Relaxed structures from a DFT study of Zr on Ga's site next to interstitial O in Ga2O3 (C2/m)

They can include metastable forms and reference structures, such as a clean host or a free molecule. Learned potentials proposed many of the starting structures, and made any amorphous part.

A periodic cell (Ga67O103Zr, charge -1), relaxed in DD-r2SCAN (26.5% exact exchange):
171
Lattice="-3.3153 -4.5262 -11.2031 -1.3831 -12.0698 5.6015 -10.7797 6.0349 -5.6015" pbc="T T T"
Ga -13.376 1.494 -15.164
O -12.957 -4.5 -13.414
O -12.97 -1.496 -13.403
O -12.965 1.527 -13.391
Ga -10.051 -2.996 -12.875
Ga -10.071 0.041 -12.868
O -9.097 -4.521 -12.582
O -9.087 -1.485 -12.569
Ga -13.293 -5.997 -12.26
Ga -13.313 -2.998 -12.259
Ga -13.307 0.013 -12.248
O -11.44 -5.988 -11.602
O -5.34 -4.531 -11.551
O -11.401 -2.961 -11.606
O -11.419 0.013 -11.578
O -13.457 -4.475 -10.88
O -13.462 -1.49 -10.863
O -13.571 -7.538 -10.815
O -7.364 -6.032 -10.844
O -7.343 -2.98 -10.843
Ga -11.491 -4.355 -10.266
Ga -5.501 -6.037 -10.163
Ga -5.499 -3.022 -10.16
Ga -11.57 -1.433 -10.183
Ga -11.596 1.543 -10.163
Zr -11.688 -7.541 -9.893
O -9.581 -4.459 -9.914
O -9.598 -7.543 -9.778
O -3.611 -6.036 -9.834
O -9.668 -1.474 -9.847
O -9.7 1.524 -9.812
Ga -8.665 -9.1 -9.535
Ga -8.664 -5.988 -9.529
Ga -8.653 -2.959 -9.539
Ga -8.696 0.034 -9.55
O -11.703 -9.413 -9.058
O -11.708 -5.669 -9.062
O -11.903 -12.163 -9.028
O -5.854 -7.549 -9.019
O -5.873 -4.532 -9.015
O -11.894 -2.915 -9.04
O -5.782 -1.504 -8.995
O -11.932 0.037 -9.016
O -11.966 3.021 -8.98
O -12.506 -7.542 -8.042
O -8.239 -12.071 -7.778
O -8.197 -9.077 -7.784
O -8.199 -6.008 -7.777
O -8.248 -3.014 -7.771
O -8.242 0.004 -7.789
Ga -5.415 -10.564 -7.26
Ga -5.405 -7.55 -7.258
Ga -11.451 -3.053 -7.277
Ga -11.466 -0.018 -7.26
Ga -11.546 -8.97 -7.242
Ga -11.547 -6.116 -7.245
Ga -5.458 -4.558 -7.246
Ga -5.318 -1.506 -7.225
Ga -11.483 3.004 -7.239
O -4.404 -12.058 -6.986
O -4.425 -9.056 -6.981
O -4.428 -6.042 -6.975
O -10.481 -1.521 -6.969
O -10.493 1.498 -6.958
O -10.504 4.513 -6.953
O -10.504 -10.522 -6.911
O -10.509 -4.565 -6.916
O -4.493 -3.087 -6.859
O -10.377 -7.543 -6.847
Ga -8.575 -13.573 -6.632
Ga -8.617 -10.55 -6.626
Ga -8.556 -7.544 -6.642
Ga -8.633 -4.535 -6.616
Ga -2.574 -3.029 -6.599
Ga -8.585 -1.507 -6.635
Ga -8.605 1.508 -6.644
O -6.697 -13.571 -5.959
O -6.722 -10.561 -5.957
O -6.717 -7.545 -5.956
O -6.711 -1.507 -5.955
O -12.858 -9.08 -5.891
O -12.85 -6.005 -5.886
O -6.752 -4.535 -5.934
O -6.742 1.519 -5.95
O -8.763 -0.005 -5.251
O -8.769 3.008 -5.251
O -8.747 -12.067 -5.229
O -8.736 -9.071 -5.215
O -8.748 -6.022 -5.212
O -2.709 -4.546 -5.236
O -8.769 -3.011 -5.232
O -2.709 -1.511 -5.189
Ga -6.888 -12.054 -4.56
Ga -6.881 -9.055 -4.563
Ga -6.894 -3.022 -4.57
Ga -6.887 -0.029 -4.571
Ga -6.883 2.955 -4.562
Ga -13.007 -7.539 -4.535
Ga -6.902 -6.025 -4.549
O -5.003 -15.133 -4.267
O -5.002 -12.019 -4.271
O -4.985 -9.043 -4.24
O -11.108 -7.547 -4.204
O -5.004 -6.034 -4.237
O -11.081 -4.524 -4.204
O -5.015 -3.022 -4.18
O -11.066 -1.512 -4.239
O -5.008 -0.013 -4.186
O -11.076 1.509 -4.246
Ga -3.978 -10.542 -3.965
Ga -10.091 -9.039 -3.967
Ga -4.002 -7.533 -3.965
Ga -10.106 -6.044 -3.971
Ga -10.09 0.002 -3.968
Ga -10.092 3.017 -3.962
Ga -4.132 -13.575 -3.918
Ga -4.023 -4.529 -3.941
Ga -10.087 -3.022 -3.94
Ga -4.025 -1.52 -3.91
O -7.234 -10.551 -3.403
O -7.224 -7.544 -3.416
O -7.24 -4.516 -3.4
O -7.248 -1.52 -3.411
O -7.239 1.473 -3.413
O -3.557 -10.579 -2.193
O -9.642 -9.059 -2.197
O -3.552 -7.54 -2.203
O -9.645 -6.061 -2.209
O -3.555 -4.524 -2.184
O -9.657 -3.015 -2.168
O -3.551 -1.515 -2.161
O -3.548 1.506 -2.179
O -4.096 -13.578 -2.117
Ga -6.741 -7.534 -1.672
Ga -6.783 -1.5 -1.654
Ga -6.806 -10.524 -1.643
Ga -6.781 -4.513 -1.647
O -5.777 -9.042 -1.371
O -5.779 -6.019 -1.389
O -11.867 -4.536 -1.365
O -5.8 -3.007 -1.331
O -5.863 -12.002 -1.248
Ga -9.995 -7.56 -1.054
Ga -9.975 -4.562 -1.06
Ga -3.944 -12.057 -0.998
Ga -3.876 -9.058 -1.049
Ga -3.887 -6.038 -1.041
Ga -3.9 -3.022 -1.021
Ga -3.892 -0.002 -1.025
O -2.007 -9.058 -0.378
O -8.086 -7.59 -0.397
O -2.011 -6.042 -0.368
O -8.126 -4.565 -0.395
O -2.021 -3.025 -0.345
O -4.029 -7.569 0.339
O -10.142 -6.079 0.33
O -4.074 -10.544 0.367
O -4.047 -4.536 0.35
Ga -8.177 -6.201 0.943
Ga -2.192 -10.572 1.042
Ga -2.169 -7.557 1.016
Ga -2.186 -4.532 1.033
O -6.265 -6.104 1.286
O -6.36 -9.08 1.363
Ga -5.385 -10.587 1.661
Ga -5.327 -7.601 1.654
O -2.562 -12.063 2.225
O -2.527 -9.051 2.187
O -2.531 -6.046 2.174
Ga -2.059 -9.053 3.949
Ga -2.081 -12.076 3.969

A periodic cell (Ga67O103Zr, charge +2, net moment 1 μB), relaxed in r2SCAN:
171
Lattice="-3.3555 -4.5596 -11.2827 -1.3864 -12.1589 5.6413 -10.8701 6.0794 -5.6413" pbc="T T T"
Ga -13.532 -1.511 -15.249
Ga -13.53 1.532 -15.249
O -13.061 -4.53 -13.482
O -13.063 -1.51 -13.482
O -13.055 1.526 -13.481
Ga -10.184 -3.041 -12.922
Ga -10.191 0.003 -12.926
O -9.192 -4.558 -12.652
O -9.192 -1.516 -12.667
Ga -13.411 -6.033 -12.326
Ga -13.409 -3.024 -12.321
Ga -13.407 0.007 -12.328
O -11.525 -6.07 -11.632
O -5.408 -4.554 -11.634
O -11.524 -3.038 -11.629
O -11.532 -0.007 -11.639
O -13.584 -7.574 -10.908
O -7.451 -6.082 -10.929
O -13.586 -4.547 -10.92
O -7.453 -3.039 -10.931
O -13.581 -1.521 -10.925
Ga -11.683 -10.605 -10.171
Ga -11.677 -7.58 -10.236
Ga -5.561 -6.077 -10.24
Ga -11.689 -4.556 -10.227
Ga -5.562 -3.041 -10.24
Ga -11.686 -1.53 -10.232
Ga -11.708 1.499 -10.238
O -9.797 1.468 -9.966
O -9.774 -7.609 -9.902
O -3.644 -6.069 -9.916
O -9.78 -4.572 -9.899
O -9.782 -1.537 -9.914
Ga -8.769 -9.123 -9.63
Ga -8.781 -6.087 -9.627
Ga -8.787 -3.053 -9.632
Ga -8.785 -0.029 -9.616
O -12.038 -12.155 -9.067
O -12.039 -9.092 -9.067
O -5.913 -7.589 -9.065
O -12.043 -6.081 -9.079
O -5.913 -4.559 -9.091
O -12.051 -3.044 -9.07
O -5.923 -1.53 -9.068
O -12.053 -0.018 -9.075
O -12.027 3.027 -9.09
O -8.299 -9.124 -7.852
O -8.29 -6.098 -7.854
O -8.305 -3.058 -7.863
O -8.3 -12.175 -7.833
O -8.317 -0.056 -7.844
Ga -5.472 -13.656 -7.309
Ga -5.413 -10.642 -7.346
Ga -11.578 -9.111 -7.297
Ga -5.428 -7.591 -7.306
Ga -11.586 -6.088 -7.312
Ga -5.404 -4.54 -7.344
Ga -11.556 -3.058 -7.306
Ga -5.443 -1.521 -7.297
Ga -11.57 -0.034 -7.309
Ga -11.629 2.999 -7.312
O -4.448 -12.157 -7.02
O -10.576 -10.631 -7.037
O -4.462 -9.115 -6.988
O -10.577 -7.599 -6.98
O -4.456 -6.071 -6.99
O -10.57 -4.582 -7.025
O -4.435 -3.027 -7.016
O -10.568 -1.542 -7.01
O -10.611 1.496 -6.988
O -10.656 4.556 -7.035
Ga -8.676 -13.695 -6.679
Ga -8.675 -10.66 -6.717
Ga -8.669 -7.607 -6.717
Ga -8.668 -4.56 -6.734
Ga -2.533 -3.031 -6.682
Ga -8.662 -1.565 -6.692
Ga -8.707 1.395 -6.641
O -6.757 -4.527 -6.05
O -6.79 -13.676 -5.989
O -6.762 -10.673 -6.047
O -12.902 -9.117 -5.99
O -12.896 -6.092 -5.989
O -6.777 -1.521 -5.99
O -6.791 1.529 -6.005
O -6.754 -7.601 -5.934
O -8.834 -12.151 -5.28
O -8.791 -9.128 -5.305
O -8.786 -6.075 -5.306
O -2.716 -4.566 -5.28
O -8.825 -3.052 -5.285
O -2.705 -1.522 -5.278
O -8.834 -0.018 -5.264
O -8.821 3.03 -5.264
Ga -6.871 -9.247 -4.756
Ga -6.87 -5.954 -4.758
Ga -6.956 -12.194 -4.587
Ga -13.075 -7.601 -4.593
Ga -6.947 -3.009 -4.588
Ga -6.932 -0.008 -4.583
Ga -6.942 3.009 -4.524
O -5.038 -15.192 -4.26
O -5.048 -12.15 -4.262
O -11.178 -4.508 -4.321
O -5.042 -3.044 -4.262
O -11.167 -1.501 -4.264
O -5.03 -0.001 -4.271
O -11.167 1.532 -4.253
O -5.054 -9.106 -4.223
O -11.142 -7.6 -4.208
O -5.053 -6.091 -4.225
Ga -10.198 -9.179 -4.094
Ga -10.195 -6.021 -4.099
Ga -4.057 -13.669 -3.96
Ga -4.039 -10.643 -3.967
Ga -4.017 -7.599 -3.975
Ga -4.039 -4.554 -3.969
Ga -10.166 -3.01 -3.977
Ga -4.042 -1.523 -3.976
Ga -10.179 0.013 -3.966
O -7.294 -10.616 -3.461
O -7.291 -4.583 -3.464
O -7.306 -1.515 -3.426
O -7.296 1.501 -3.416
O -7.258 -7.597 -3.203
O -8.594 -7.597 -3.049
O -9.851 -9.346 -2.266
O -9.854 -5.85 -2.267
O -3.562 -13.675 -2.199
O -3.537 -10.658 -2.209
O -3.593 -7.595 -2.198
O -3.534 -4.537 -2.209
O -9.698 -2.981 -2.204
O -3.565 -1.52 -2.206
O -3.566 1.518 -2.209
Ga -6.85 -10.659 -1.677
Ga -6.855 -4.535 -1.679
Ga -6.836 -1.51 -1.653
O -5.838 -12.158 -1.387
O -5.769 -9.192 -1.371
O -5.769 -5.999 -1.368
O -12.005 -4.536 -1.352
O -5.846 -3.035 -1.384
Ga -6.551 -7.596 -1.312
Zr -9.998 -7.597 -1.211
Ga -3.859 -9.147 -1.052
Ga -3.933 -0.001 -1.05
Ga -3.924 -12.166 -1.039
Ga -3.859 -6.046 -1.046
Ga -10.102 -4.43 -1.002
Ga -3.938 -3.028 -1.042
O -2.025 -9.112 -0.361
O -2.026 -6.09 -0.355
O -8.18 -4.564 -0.366
O -8.077 -7.595 -0.314
O -2.046 -3.039 -0.341
O -4.112 -7.599 0.343
O -4.078 -10.65 0.357
O -10.209 -6.062 0.374
O -4.077 -4.548 0.358
Ga -2.213 -10.631 1.049
Ga -2.201 -7.596 1.04
Ga -2.201 -4.544 1.053
O -6.411 -9.117 1.36
O -6.407 -6.09 1.368
Ga -5.417 -10.644 1.659
Ga -5.401 -7.608 1.692
O -2.544 -12.153 2.196
O -2.573 -9.105 2.199
O -2.568 -6.074 2.188
Ga -2.143 -12.125 3.972

A periodic cell (Ga67O103Zr, charge -1), relaxed in r2SCAN:
171
Lattice="-3.3555 -4.5596 -11.2827 -1.3864 -12.1589 5.6413 -10.8701 6.0794 -5.6413" pbc="T T T"
Ga -13.498 1.504 -15.27
O -13.065 -4.533 -13.51
O -13.078 -1.508 -13.498
O -13.074 1.537 -13.486
Ga -10.144 -3.019 -12.969
Ga -10.165 0.039 -12.962
O -9.184 -4.555 -12.672
O -9.173 -1.497 -12.66
Ga -13.41 -6.042 -12.348
Ga -13.433 -3.02 -12.348
Ga -13.426 0.012 -12.336
O -11.543 -6.033 -11.682
O -11.503 -2.981 -11.687
O -11.521 0.013 -11.659
O -5.395 -4.565 -11.631
O -13.577 -4.508 -10.962
O -13.687 -7.594 -10.895
O -7.437 -6.078 -10.923
O -7.415 -3.003 -10.923
O -13.581 -1.501 -10.943
Ga -11.593 -4.389 -10.34
Ga -11.672 -1.445 -10.254
Ga -5.557 -6.082 -10.234
Ga -5.555 -3.045 -10.231
Ga -11.699 1.553 -10.233
Zr -11.793 -7.597 -9.96
O -9.669 -4.494 -9.978
O -3.652 -6.081 -9.901
O -9.755 -1.486 -9.915
O -9.787 1.535 -9.88
O -9.69 -7.599 -9.843
Ga -8.744 -9.165 -9.6
Ga -8.742 -6.034 -9.593
Ga -8.733 -2.983 -9.604
Ga -8.775 0.033 -9.615
O -12.017 -12.251 -9.093
O -11.824 -9.482 -9.125
O -5.921 -7.605 -9.084
O -11.829 -5.711 -9.13
O -5.939 -4.565 -9.08
O -12.008 -2.938 -9.106
O -5.848 -1.515 -9.06
O -12.044 0.037 -9.081
O -12.08 3.043 -9.044
O -12.606 -7.597 -8.089
O -8.303 -12.161 -7.833
O -8.26 -9.144 -7.839
O -8.262 -6.053 -7.831
O -8.311 -3.036 -7.826
O -8.306 0.005 -7.844
Ga -5.466 -10.643 -7.314
Ga -11.64 -9.038 -7.293
Ga -5.457 -7.605 -7.313
Ga -11.642 -6.159 -7.296
Ga -5.509 -4.591 -7.301
Ga -11.549 -3.074 -7.332
Ga -5.366 -1.517 -7.28
Ga -11.563 -0.017 -7.314
Ga -11.582 3.027 -7.293
O -4.446 -12.147 -7.039
O -10.592 -10.6 -6.965
O -4.47 -9.122 -7.034
O -4.472 -6.087 -7.027
O -10.598 -4.598 -6.97
O -10.57 -1.532 -7.022
O -10.583 1.509 -7.01
O -10.595 4.547 -7.004
O -10.464 -7.599 -6.892
O -4.536 -3.11 -6.909
Ga -8.649 -13.674 -6.681
Ga -8.691 -10.629 -6.675
Ga -8.63 -7.6 -6.688
Ga -8.707 -4.568 -6.664
Ga -8.659 -1.518 -6.684
Ga -8.68 1.519 -6.692
Ga -2.603 -3.053 -6.647
O -6.755 -13.672 -5.999
O -6.78 -10.639 -5.997
O -6.776 -7.601 -5.995
O -6.811 -4.568 -5.974
O -6.769 -1.518 -5.996
O -6.801 1.53 -5.989
O -12.963 -9.148 -5.929
O -12.955 -6.049 -5.925
O -8.821 -12.157 -5.269
O -8.81 -9.139 -5.254
O -8.823 -6.066 -5.251
O -2.738 -4.58 -5.275
O -8.843 -3.033 -5.273
O -8.837 -0.004 -5.291
O -8.844 3.03 -5.291
O -2.737 -1.522 -5.23
Ga -6.947 -12.143 -4.592
Ga -6.94 -9.122 -4.593
Ga -13.113 -7.595 -4.565
Ga -6.961 -6.068 -4.579
Ga -6.952 -3.043 -4.602
Ga -6.945 -0.028 -4.603
Ga -6.942 2.977 -4.592
O -5.047 -15.246 -4.296
O -5.046 -12.107 -4.3
O -5.029 -9.109 -4.267
O -5.049 -6.079 -4.265
O -11.156 -1.524 -4.268
O -11.167 1.519 -4.274
O -11.199 -7.603 -4.229
O -11.171 -4.558 -4.233
O -5.059 -3.043 -4.206
O -5.051 -0.012 -4.212
Ga -4.013 -10.619 -3.992
Ga -10.173 -9.106 -3.992
Ga -4.038 -7.588 -3.992
Ga -10.189 -6.089 -3.997
Ga -4.059 -4.562 -3.967
Ga -10.169 -3.045 -3.966
Ga -10.173 0.001 -3.994
Ga -10.175 3.039 -3.989
Ga -4.169 -13.676 -3.95
Ga -4.06 -1.531 -3.936
O -7.303 -10.629 -3.428
O -7.294 -7.6 -3.44
O -7.308 -4.548 -3.425
O -7.317 -1.53 -3.436
O -7.308 1.484 -3.437
O -3.579 -10.657 -2.208
O -9.71 -9.126 -2.211
O -3.573 -7.595 -2.218
O -9.712 -6.106 -2.224
O -3.576 -4.557 -2.199
O -9.725 -3.037 -2.183
O -3.572 -1.527 -2.177
O -3.569 1.516 -2.194
O -4.128 -13.679 -2.135
Ga -6.86 -10.601 -1.657
Ga -6.795 -7.589 -1.686
Ga -6.837 -4.545 -1.66
Ga -6.839 -1.512 -1.668
O -5.823 -9.108 -1.382
O -5.826 -6.063 -1.4
O -11.96 -4.569 -1.377
O -5.909 -12.09 -1.258
O -5.847 -3.029 -1.34
Ga -3.907 -9.124 -1.058
Ga -10.074 -7.616 -1.063
Ga -3.919 -6.082 -1.05
Ga -10.052 -4.596 -1.068
Ga -3.976 -12.145 -1.006
Ga -3.933 -3.044 -1.03
Ga -3.924 -0.002 -1.034
O -2.022 -9.125 -0.379
O -8.148 -7.648 -0.398
O -2.027 -6.086 -0.369
O -8.188 -4.598 -0.395
O -2.037 -3.047 -0.345
O -4.06 -7.625 0.339
O -10.221 -6.124 0.329
O -4.105 -10.622 0.367
O -4.079 -4.569 0.351
Ga -8.239 -6.245 0.949
Ga -2.184 -7.613 1.024
Ga -2.201 -4.565 1.041
Ga -2.207 -10.65 1.052
O -6.313 -6.146 1.302
O -6.407 -9.146 1.375
Ga -5.424 -10.663 1.675
Ga -5.366 -7.655 1.668
O -2.588 -12.152 2.241
O -2.552 -9.118 2.202
O -2.556 -6.091 2.188
Ga -2.091 -12.164 3.995
Ga -2.069 -9.12 3.974
